DFT results

Ag₄C₂S₃O₃ (Pm) | BEEF-vdW (remark: doubtful: it relaxed to a cell whose proportions differ from the given one's by over 8%) | mean atomic volume: 20.4 Å3/atom